Relaxed structures from a DFT study of the W vacancy at the ⟨100⟩ edge dislocation in W (Im-3m)

They can include metastable forms and reference structures, such as a clean host or a free molecule. Learned potentials proposed many of the starting structures, and made any amorphous part.

The defect in the dipole's cell (W587), relaxed in PBEsol with the first 382 atoms held:
587
Lattice="33.445 0 0 0.0809 31.2054 2.2307 0 0 8.9226" pbc="T T T"
W 15.821 0.064 2.232
W 12.425 0.322 2.232
W 24.232 1.835 2.231
W 20.968 1.888 2.232
W 27.504 1.912 2.231
W 30.802 2.045 2.232
W 17.658 2.068 2.232
W 0.664 2.185 2.232
W 3.999 2.333 2.232
W 14.274 2.309 2.232
W 7.396 2.539 2.232
W 10.779 2.627 2.232
W 22.636 4.068 2.231
W 25.859 4.076 2.231
W 19.402 4.161 2.232
W 29.096 4.163 2.231
W 16.137 4.323 2.232
W 32.348 4.284 2.231
W 2.171 4.414 2.232
W 12.809 4.541 2.233
W 5.481 4.56 2.232
W 8.957 4.834 2.232
W 21.084 6.326 2.231
W 24.266 6.288 2.231
W 27.449 6.329 2.231
W 17.896 6.437 2.232
W 30.641 6.422 2.231
W 0.392 6.541 2.232
W 14.69 6.59 2.232
W 3.595 6.667 2.232
W 11.393 6.681 2.233
W 6.807 6.814 2.232
W 22.718 8.534 2.231
W 25.854 8.534 2.232
W 19.59 8.608 2.232
W 28.993 8.598 2.231
W 16.487 8.743 2.232
W 32.126 8.707 2.232
W 1.792 8.837 2.232
W 13.454 8.913 2.232
W 4.85 8.987 2.232
W 7.802 9.185 2.233
W 10.563 9.183 2.232
W 21.205 10.814 2.231
W 24.3 10.77 2.231
W 27.401 10.803 2.231
W 18.135 10.932 2.232
W 30.495 10.9 2.231
W 0.12 11.032 2.232
W 15.109 11.109 2.232
W 3.159 11.185 2.232
W 12.132 11.34 2.232
W 6.156 11.366 2.233
W 9.147 11.52 2.232
W 22.769 13.034 2.231
W 25.846 13.027 2.231
W 19.71 13.134 2.232
W 28.918 13.105 2.231
W 31.969 13.237 2.232
W 16.683 13.304 2.232
W 13.679 13.516 2.232
W 21.245 15.331 2.231
W 24.306 15.262 2.231
W 27.367 15.314 2.231
W 30.408 15.446 2.232
W 18.22 15.505 2.232
W 15.21 15.702 2.232
W 22.773 17.513 2.232
W 25.827 17.508 2.231
W 28.854 17.647 2.232
W 19.751 17.691 2.232
W 16.747 17.902 2.232
W 24.283 19.686 2.232
W 27.274 19.84 2.231
W 21.297 19.866 2.232
W 18.321 20.097 2.232
W 22.867 22.024 2.232
W 25.628 22.022 2.231
W 19.975 22.294 2.232
W 16.943 22.464 2.232
W 26.622 24.393 2.232
W 22.036 24.525 2.231
W 18.74 24.617 2.232
W 24.471 26.372 2.232
W 27.949 26.646 2.232
W 20.621 26.665 2.232
W 17.293 26.883 2.232
W 22.651 28.58 2.232
W 26.033 28.667 2.232
W 19.156 28.898 2.232
W 29.43 28.874 2.232
W 15.771 29.138 2.232
W 24.314 30.817 2.231
W 21.004 30.885 2.232
W 27.634 30.936 2.232
W 17.608 31.142 2.232
W 30.98 31.095 2.232
W 14.101 0.205 4.463
W 22.601 1.844 4.462
W 25.863 1.861 4.462
W 19.317 1.969 4.462
W 29.15 1.976 4.462
W 32.454 2.115 4.462
W 15.971 2.182 4.463
W 2.324 2.257 4.463
W 5.684 2.424 4.463
W 12.457 2.529 4.462
W 9.075 2.605 4.463
W 21.022 4.102 4.462
W 24.245 4.059 4.462
W 27.475 4.113 4.462
W 17.77 4.238 4.462
W 30.719 4.221 4.462
W 0.532 4.348 4.462
W 14.488 4.428 4.463
W 3.808 4.481 4.462
W 7.179 4.674 4.463
W 10.594 4.912 4.462
W 22.674 6.297 4.462
W 25.855 6.3 4.462
W 19.489 6.374 4.462
W 29.042 6.37 4.462
W 16.29 6.512 4.463
W 32.237 6.48 4.462
W 1.988 6.603 4.462
W 5.187 6.731 4.463
W 13.061 6.655 4.463
W 8.479 6.904 4.462
W 24.284 8.525 4.462
W 21.151 8.563 4.462
W 27.423 8.559 4.462
W 30.56 8.65 4.462
W 18.032 8.67 4.462
W 0.24 8.77 4.463
W 14.951 8.826 4.463
W 3.329 8.908 4.463
W 11.968 9.009 4.462
W 6.335 9.067 4.464
W 9.197 9.36 4.463
W 22.75 10.782 4.462
W 25.85 10.777 4.462
W 28.95 10.845 4.462
W 19.666 10.865 4.462
W 16.614 11.014 4.463
W 32.033 10.962 4.462
W 1.644 11.107 4.463
W 13.614 11.212 4.463
W 4.661 11.273 4.463
W 7.637 11.475 4.463
W 10.658 11.481 4.463
W 24.307 13.019 4.462
W 21.236 13.073 4.462
W 27.384 13.057 4.462
W 18.192 13.211 4.462
W 30.446 13.166 4.462
W 0.043 13.313 4.463
W 15.179 13.408 4.463
W 12.176 13.619 4.463
W 22.773 15.28 4.462
W 25.84 15.273 4.462
W 19.729 15.409 4.462
W 28.889 15.375 4.462
W 16.715 15.603 4.463
W 24.299 17.484 4.462
W 21.254 17.587 4.462
W 27.344 17.567 4.462
W 18.251 17.799 4.463
W 22.772 19.725 4.462
W 25.793 19.731 4.462
W 28.769 19.934 4.463
W 19.815 19.994 4.463
W 16.815 20.193 4.462
W 24.233 21.846 4.462
W 27.095 22.14 4.462
W 21.462 22.197 4.463
W 18.479 22.38 4.463
W 24.951 24.303 4.463
W 28.242 24.476 4.462
W 20.368 24.551 4.462
W 17.139 24.695 4.463
W 22.834 26.295 4.463
W 26.25 26.533 4.463
W 18.942 26.778 4.462
W 24.354 28.601 4.462
W 20.972 28.678 4.463
W 27.746 28.783 4.462
W 17.459 29.025 4.463
W 22.663 30.819 4.462
W 25.969 30.86 4.463
W 19.329 31.001 4.462
W 29.31 31.017 4.463
W 15.821 0.064 6.694
W 12.425 0.322 6.694
W 24.232 1.835 6.693
W 20.968 1.888 6.693
W 27.504 1.912 6.693
W 30.802 2.045 6.693
W 17.658 2.068 6.693
W 0.664 2.185 6.693
W 3.999 2.333 6.693
W 14.274 2.309 6.694
W 7.396 2.539 6.694
W 10.779 2.627 6.694
W 22.636 4.068 6.693
W 25.859 4.076 6.693
W 19.402 4.161 6.693
W 29.096 4.163 6.693
W 16.137 4.323 6.693
W 32.348 4.284 6.693
W 2.171 4.414 6.693
W 12.809 4.541 6.694
W 5.481 4.56 6.694
W 8.957 4.834 6.694
W 21.084 6.326 6.693
W 24.266 6.288 6.693
W 27.449 6.329 6.693
W 17.896 6.437 6.693
W 30.641 6.422 6.693
W 0.392 6.541 6.693
W 14.69 6.59 6.693
W 3.595 6.667 6.693
W 11.393 6.681 6.694
W 6.807 6.814 6.693
W 22.718 8.534 6.693
W 25.854 8.534 6.693
W 19.59 8.608 6.693
W 28.993 8.598 6.693
W 16.487 8.743 6.693
W 32.126 8.707 6.693
W 1.792 8.837 6.693
W 13.454 8.913 6.693
W 4.85 8.987 6.694
W 7.802 9.185 6.694
W 10.563 9.183 6.694
W 21.205 10.814 6.693
W 24.3 10.77 6.692
W 27.401 10.803 6.693
W 18.135 10.932 6.693
W 30.495 10.9 6.693
W 0.12 11.032 6.693
W 15.109 11.109 6.693
W 3.159 11.185 6.693
W 12.132 11.34 6.693
W 6.156 11.366 6.694
W 9.147 11.52 6.694
W 22.769 13.034 6.693
W 25.846 13.027 6.693
W 19.71 13.134 6.693
W 28.918 13.105 6.693
W 31.969 13.237 6.693
W 16.683 13.304 6.693
W 13.679 13.516 6.694
W 21.245 15.331 6.693
W 24.306 15.262 6.693
W 27.367 15.314 6.692
W 30.408 15.446 6.693
W 18.22 15.505 6.693
W 15.21 15.702 6.693
W 22.773 17.513 6.693
W 25.827 17.508 6.693
W 28.854 17.647 6.693
W 19.751 17.691 6.693
W 16.747 17.902 6.693
W 24.283 19.686 6.693
W 27.274 19.84 6.693
W 21.297 19.866 6.693
W 18.321 20.097 6.693
W 22.867 22.024 6.693
W 25.628 22.022 6.692
W 19.975 22.294 6.693
W 16.943 22.464 6.693
W 26.622 24.393 6.693
W 22.036 24.525 6.692
W 18.74 24.617 6.693
W 24.471 26.372 6.693
W 27.949 26.646 6.693
W 20.621 26.665 6.693
W 17.293 26.883 6.693
W 22.651 28.58 6.693
W 26.033 28.667 6.693
W 19.156 28.898 6.693
W 29.43 28.874 6.694
W 15.771 29.138 6.694
W 24.314 30.817 6.693
W 21.004 30.885 6.693
W 27.634 30.936 6.693
W 17.608 31.142 6.693
W 30.98 31.095 6.693
W 14.101 0.205 8.925
W 22.601 1.844 8.924
W 25.863 1.861 8.924
W 19.317 1.969 8.924
W 29.15 1.976 8.924
W 32.454 2.115 8.924
W 15.971 2.182 8.924
W 2.324 2.257 8.924
W 5.684 2.424 8.925
W 12.457 2.529 8.924
W 9.075 2.605 8.925
W 21.022 4.102 8.924
W 24.245 4.059 8.924
W 27.475 4.113 8.924
W 17.77 4.238 8.924
W 30.719 4.221 8.924
W 0.532 4.348 8.924
W 14.488 4.428 8.925
W 3.808 4.481 8.924
W 7.179 4.674 8.924
W 10.594 4.912 8.924
W 22.674 6.297 8.924
W 25.855 6.3 8.924
W 19.489 6.374 8.924
W 29.042 6.37 8.923
W 16.29 6.512 8.924
W 32.237 6.48 8.924
W 1.988 6.603 8.924
W 5.187 6.731 8.925
W 13.061 6.655 8.925
W 8.479 6.904 8.924
W 24.284 8.525 8.924
W 21.151 8.563 8.924
W 27.423 8.559 8.924
W 30.56 8.65 8.924
W 18.032 8.67 8.924
W 0.24 8.77 8.924
W 14.951 8.826 8.924
W 3.329 8.908 8.924
W 11.968 9.009 8.924
W 6.335 9.067 8.925
W 9.196 9.36 8.925
W 22.75 10.782 8.924
W 25.85 10.777 8.924
W 28.95 10.845 8.924
W 19.666 10.865 8.924
W 16.614 11.014 8.925
W 32.033 10.962 8.924
W 1.644 11.107 8.925
W 13.614 11.212 8.924
W 4.661 11.273 8.925
W 7.637 11.475 8.925
W 10.658 11.481 8.925
W 24.307 13.019 8.924
W 21.236 13.073 8.924
W 27.384 13.057 8.924
W 18.192 13.211 8.924
W 30.446 13.166 8.924
W 0.043 13.313 8.925
W 15.179 13.408 8.924
W 12.176 13.619 8.925
W 22.773 15.28 8.924
W 25.84 15.273 8.924
W 19.729 15.409 8.924
W 28.889 15.375 8.924
W 16.715 15.603 8.924
W 24.299 17.484 8.923
W 21.254 17.587 8.923
W 27.344 17.567 8.923
W 18.251 17.799 8.923
W 22.772 19.725 8.923
W 25.793 19.731 8.923
W 28.769 19.934 8.923
W 19.815 19.994 8.923
W 16.815 20.193 8.923
W 24.233 21.846 8.923
W 27.095 22.14 8.923
W 21.462 22.197 8.924
W 18.479 22.38 8.923
W 24.951 24.303 8.924
W 28.242 24.476 8.923
W 20.368 24.551 8.923
W 17.139 24.695 8.923
W 22.834 26.295 8.924
W 26.25 26.533 8.923
W 18.942 26.778 8.923
W 24.354 28.601 8.923
W 20.972 28.678 8.924
W 27.746 28.783 8.923
W 17.459 29.025 8.923
W 22.663 30.819 8.923
W 25.969 30.86 8.923
W 19.329 31.001 8.923
W 29.31 31.017 8.923
W 2.452 0.11 2.232
W 5.795 0.267 2.232
W 9.114 0.387 2.233
W 1.558 13.394 2.232
W 4.576 13.561 2.233
W 7.603 13.7 2.233
W 10.656 13.696 2.233
W 33.438 15.605 2.232
W 3.022 15.764 2.235
W 6.062 15.896 2.232
W 9.123 15.95 2.235
W 12.182 15.878 2.232
W 31.875 17.816 2.232
W 1.465 17.976 2.232
W 4.515 18.103 2.23
W 13.716 18.075 2.232
W 7.58 18.182 2.229
W 10.654 18.181 2.233
W 30.273 20.022 2.231
W 33.315 20.176 2.232
W 2.944 20.315 2.234
W 15.293 20.276 2.231
W 6.027 20.42 2.247
W 9.118 20.448 2.236
W 12.219 20.396 2.232
W 28.58 22.22 2.232
W 31.642 22.369 2.23
W 1.308 22.498 2.232
W 4.457 22.607 2.247
W 13.836 22.599 2.231
W 7.554 22.674 2.249
W 10.707 22.673 2.233
W 29.836 24.54 2.231
W 33.044 24.663 2.232
W 2.8 24.772 2.234
W 15.532 24.769 2.231
W 5.981 24.857 2.25
W 9.154 24.909 2.234
W 12.34 24.879 2.232
W 31.263 26.791 2.232
W 1.091 26.914 2.232
W 4.338 27.039 2.229
W 14.024 27.044 2.232
W 7.569 27.128 2.229
W 10.787 27.132 2.232
W 32.769 29.019 2.232
W 2.63 29.155 2.235
W 5.926 29.29 2.232
W 12.459 29.317 2.232
W 9.196 29.366 2.235
W 0.785 0.034 4.463
W 4.12 0.186 4.462
W 7.459 0.343 4.462
W 10.765 0.386 4.463
W 3.068 13.476 4.463
W 6.086 13.642 4.463
W 9.13 13.725 4.463
W 31.924 15.525 4.463
W 1.509 15.687 4.462
W 4.542 15.839 4.463
W 13.699 15.8 4.463
W 7.588 15.942 4.463
W 10.654 15.932 4.463
W 30.364 17.734 4.462
W 33.392 17.896 4.462
W 15.235 17.997 4.462
W 2.993 18.057 4.462
W 12.187 18.136 4.463
W 6.045 18.161 4.463
W 9.11 18.209 4.463
W 31.789 20.102 4.462
W 1.4 20.247 4.462
W 13.759 20.344 4.462
W 4.496 20.383 4.462
W 10.674 20.43 4.463
W 7.555 20.459 4.463
W 30.104 22.299 4.462
W 33.201 22.436 4.462
W 15.395 22.537 4.463
W 2.902 22.555 4.462
W 12.267 22.644 4.463
W 9.113 22.681 4.463
W 31.445 24.602 4.462
W 1.197 24.72 4.462
W 4.409 24.806 4.463
W 13.937 24.832 4.462
W 7.559 24.883 4.463
W 10.753 24.906 4.463
W 29.624 26.725 4.462
W 32.906 26.857 4.462
W 2.728 26.963 4.463
W 15.657 26.968 4.463
W 5.956 27.078 4.463
W 9.172 27.13 4.463
W 12.401 27.103 4.463
W 31.109 28.948 4.462
W 0.982 29.085 4.463
W 4.284 29.221 4.462
W 14.11 29.236 4.463
W 7.563 29.337 4.463
W 10.825 29.359 4.463
W 32.65 31.168 4.462
W 2.452 0.108 6.693
W 5.795 0.268 6.694
W 9.114 0.386 6.694
W 1.558 13.394 6.693
W 4.576 13.561 6.693
W 7.603 13.7 6.693
W 10.656 13.696 6.694
W 33.438 15.605 6.694
W 3.022 15.764 6.691
W 6.063 15.896 6.694
W 12.183 15.878 6.694
W 9.123 15.95 6.691
W 31.875 17.816 6.693
W 1.465 17.976 6.693
W 4.514 18.103 6.696
W 13.716 18.075 6.693
W 7.579 18.182 6.696
W 10.654 18.181 6.693
W 30.273 20.022 6.693
W 33.315 20.176 6.692
W 2.944 20.315 6.69
W 15.293 20.276 6.693
W 6.028 20.42 6.679
W 9.119 20.447 6.69
W 12.218 20.396 6.693
W 28.58 22.22 6.692
W 31.642 22.369 6.694
W 1.308 22.498 6.692
W 4.457 22.608 6.676
W 13.835 22.599 6.695
W 7.554 22.673 6.677
W 10.707 22.673 6.692
W 29.836 24.54 6.694
W 33.044 24.663 6.693
W 2.8 24.772 6.69
W 15.531 24.769 6.694
W 5.981 24.856 6.675
W 9.154 24.91 6.691
W 12.34 24.879 6.694
W 31.263 26.791 6.693
W 1.091 26.914 6.693
W 4.338 27.04 6.696
W 14.024 27.044 6.693
W 7.568 27.128 6.696
W 10.787 27.132 6.693
W 32.769 29.019 6.693
W 2.63 29.155 6.69
W 5.926 29.29 6.693
W 12.459 29.317 6.693
W 9.196 29.366 6.691
W 0.785 0.034 8.924
W 4.12 0.186 8.925
W 7.459 0.343 8.925
W 10.765 0.386 8.925
W 3.068 13.478 8.924
W 6.086 13.64 8.925
W 9.13 13.726 8.924
W 31.924 15.524 8.924
W 1.508 15.686 8.924
W 4.541 15.832 8.924
W 13.699 15.799 8.924
W 7.59 15.936 8.924
W 10.655 15.931 8.924
W 30.363 17.733 8.924
W 33.39 17.897 8.923
W 2.986 18.042 8.924
W 15.236 17.996 8.924
W 12.19 18.137 8.924
W 6.046 18.156 8.924
W 9.12 18.192 8.924
W 31.79 20.101 8.923
W 1.406 20.248 8.924
W 13.758 20.344 8.924
W 4.485 20.354 8.923
W 7.573 20.425 8.924
W 10.668 20.43 8.924
W 30.105 22.299 8.923
W 33.201 22.436 8.923
W 15.394 22.537 8.924
W 2.892 22.555 8.924
W 6.006 22.645 8.924
W 12.267 22.644 8.924
W 9.122 22.682 8.924
W 31.447 24.602 8.924
W 1.205 24.721 8.924
W 4.393 24.838 8.924
W 13.934 24.833 8.924
W 7.568 24.91 8.924
W 10.744 24.906 8.924
W 29.624 26.726 8.924
W 32.904 26.855 8.924
W 2.716 26.98 8.924
W 15.658 26.968 8.924
W 5.955 27.082 8.924
W 9.181 27.144 8.924
W 12.403 27.102 8.924
W 31.108 28.949 8.924
W 0.979 29.087 8.924
W 4.281 29.227 8.924
W 14.11 29.237 8.924
W 7.566 29.343 8.924
W 10.826 29.36 8.924
W 32.649 31.169 8.924

The defect in the perfect supercell (W251), relaxed in PBEsol with the first 42 atoms held:
251
Lattice="22.0824 0 0 11.0412 20.0759 0 0 0 8.9226" pbc="T T T"
W 12.619 0 0
W 12.619 4.461 0
W 12.619 8.923 0
W 11.041 11.153 0
W 14.196 11.153 0
W 22.082 13.384 0
W 25.237 13.384 0
W 23.66 15.615 0
W 12.619 2.231 2.231
W 12.619 6.692 2.231
W 11.041 8.923 2.231
W 14.196 8.923 2.231
W 9.464 11.153 2.231
W 12.619 11.153 2.231
W 15.773 11.153 2.231
W 20.505 13.384 2.231
W 23.66 13.384 2.231
W 26.814 13.384 2.231
W 22.082 15.615 2.231
W 25.237 15.615 2.231
W 23.66 17.845 2.231
W 12.619 0 4.461
W 12.619 4.461 4.461
W 12.619 8.923 4.461
W 11.041 11.153 4.461
W 14.196 11.153 4.461
W 22.082 13.384 4.461
W 25.237 13.384 4.461
W 23.66 15.615 4.461
W 12.619 2.231 6.692
W 12.619 6.692 6.692
W 11.041 8.923 6.692
W 14.196 8.923 6.692
W 9.464 11.153 6.692
W 12.619 11.153 6.692
W 15.773 11.153 6.692
W 20.505 13.384 6.692
W 23.66 13.384 6.692
W 26.814 13.384 6.692
W 22.082 15.615 6.692
W 25.237 15.615 6.692
W 23.66 17.845 6.692
W 0.019 0.026 0
W 3.138 0.028 0.002
W 6.306 0.005 0.001
W 9.461 0.001 0
W 15.776 0.002 0
W 18.93 0.006 0.001
W 14.198 2.231 0.001
W 17.359 2.231 0.002
W 20.531 2.231 0.003
W 3.137 4.434 0.002
W 22.099 4.432 0
W 6.307 4.455 0.001
W 9.461 4.459 0
W 15.776 4.46 0.001
W 18.931 4.455 0.001
W 4.718 6.67 -0.001
W 7.881 6.69 0
W 11.04 6.691 0
W 14.198 6.691 0.001
W 17.357 6.691 0.001
W 20.518 6.672 0.001
W 23.659 6.676 0.001
W 6.305 8.917 0.001
W 9.462 8.921 0
W 15.775 8.921 0
W 18.931 8.917 0.001
W 22.085 8.913 0.001
W 25.233 8.912 0
W 7.885 11.152 0
W 17.352 11.152 0
W 20.506 11.151 0
W 23.659 11.151 0
W 26.814 11.151 0
W 9.464 13.386 0
W 12.619 13.386 0
W 15.773 13.386 0.001
W 18.926 13.385 0
W 28.393 13.385 0.001
W 11.045 15.624 0.001
W 14.194 15.624 0
W 17.347 15.62 0
W 20.503 15.616 0
W 26.816 15.616 0
W 29.973 15.62 0
W 18.922 17.846 0
W 22.08 17.846 0
W 25.239 17.846 0
W 28.398 17.847 0.001
W 12.619 17.86 0
W 15.76 17.864 0
W 31.56 17.866 0.002
W 1.577 0.019 2.215
W 4.723 0.009 2.228
W 7.883 0.001 2.23
W 11.04 0 2.23
W 14.197 0.001 2.231
W 17.355 0.002 2.232
W 20.515 0.01 2.231
W 3.134 2.229 2.214
W 6.306 2.23 2.23
W 9.461 2.23 2.231
W 15.776 2.231 2.234
W 18.929 2.23 2.232
W 22.1 2.23 2.219
W 4.723 4.45 2.228
W 23.659 4.441 2.215
W 7.883 4.458 2.23
W 11.04 4.46 2.231
W 14.197 4.461 2.231
W 17.355 4.46 2.232
W 20.515 4.451 2.23
W 6.303 6.684 2.23
W 9.461 6.69 2.231
W 15.777 6.691 2.231
W 18.934 6.684 2.231
W 22.085 6.687 2.235
W 25.234 6.687 2.234
W 7.885 8.92 2.231
W 17.353 8.921 2.231
W 20.506 8.917 2.228
W 23.659 8.918 2.231
W 26.813 8.916 2.227
W 25.236 11.15 2.23
W 6.308 11.152 2.231
W 18.929 11.151 2.231
W 22.083 11.15 2.23
W 7.888 13.386 2.23
W 11.042 13.387 2.23
W 14.196 13.387 2.23
W 17.349 13.386 2.231
W 9.465 15.62 2.228
W 12.619 15.618 2.231
W 15.773 15.62 2.228
W 18.926 15.616 2.231
W 28.394 15.617 2.231
W 11.045 17.849 2.235
W 14.193 17.85 2.233
W 20.502 17.846 2.231
W 26.817 17.847 2.231
W 17.344 17.853 2.23
W 29.975 17.853 2.231
W 6.298 0.004 4.461
W 9.459 0 4.461
W 15.778 0.001 4.462
W 18.939 0.004 4.463
W 1.578 2.23 4.462
W 4.709 2.23 4.461
W 7.877 2.23 4.46
W 11.038 2.23 4.461
W 14.199 2.231 4.462
W 17.361 2.231 4.464
W 20.528 2.23 4.463
W 3.149 4.464 4.461
W 6.299 4.456 4.461
W 9.459 4.46 4.461
W 15.778 4.461 4.462
W 18.939 4.457 4.463
W 22.089 4.463 4.463
W 4.729 6.687 4.461
W 7.883 6.688 4.461
W 11.04 6.691 4.461
W 14.198 6.691 4.462
W 17.355 6.689 4.463
W 20.508 6.688 4.463
W 23.659 6.682 4.462
W 6.307 8.918 4.462
W 9.462 8.921 4.462
W 15.775 8.921 4.462
W 18.93 8.919 4.462
W 22.082 8.919 4.462
W 25.236 8.919 4.462
W 26.813 11.149 4.461
W 7.886 11.152 4.461
W 17.351 11.152 4.462
W 20.506 11.15 4.462
W 23.66 11.151 4.462
W 9.464 13.387 4.462
W 12.619 13.385 4.462
W 15.772 13.386 4.461
W 18.927 13.384 4.461
W 28.392 13.385 4.462
W 11.042 15.617 4.462
W 14.196 15.617 4.462
W 17.349 15.618 4.462
W 20.503 15.616 4.462
W 26.816 15.616 4.462
W 29.971 15.618 4.462
W 15.77 17.848 4.461
W 18.924 17.848 4.461
W 22.081 17.846 4.461
W 25.239 17.846 4.462
W 28.396 17.849 4.463
W 31.549 17.849 4.463
W 12.619 17.854 4.462
W 11.047 20.072 4.463
W 14.19 20.073 4.461
W 1.579 0.019 6.71
W 4.723 0.009 6.694
W 7.882 0.002 6.691
W 11.04 0 6.692
W 14.198 0.001 6.692
W 17.355 0.002 6.694
W 20.515 0.01 6.697
W 3.138 2.229 6.706
W 6.308 2.23 6.692
W 9.462 2.23 6.69
W 15.777 2.231 6.692
W 18.931 2.23 6.694
W 22.104 2.23 6.711
W 4.722 4.45 6.694
W 23.66 4.441 6.71
W 7.882 4.458 6.692
W 11.04 4.461 6.692
W 14.198 4.461 6.693
W 17.355 4.46 6.694
W 20.515 4.451 6.697
W 6.303 6.683 6.692
W 9.461 6.69 6.692
W 15.776 6.691 6.693
W 18.934 6.684 6.694
W 22.085 6.686 6.691
W 25.233 6.687 6.689
W 7.884 8.92 6.692
W 17.353 8.921 6.693
W 20.506 8.916 6.696
W 23.659 8.918 6.693
W 26.813 8.916 6.695
W 25.236 11.15 6.693
W 6.308 11.151 6.693
W 18.929 11.151 6.692
W 22.082 11.15 6.693
W 7.888 13.385 6.692
W 11.042 13.387 6.693
W 14.196 13.387 6.693
W 17.349 13.386 6.692
W 9.465 15.621 6.696
W 12.619 15.618 6.693
W 15.773 15.62 6.696
W 18.926 15.616 6.692
W 28.393 15.616 6.693
W 11.045 17.848 6.69
W 14.193 17.849 6.689
W 20.502 17.847 6.692
W 26.817 17.847 6.693
W 17.344 17.853 6.693
W 29.975 17.853 6.693
W 4.706 2.229 8.921
W 7.879 2.23 8.922
W 11.04 2.23 8.922
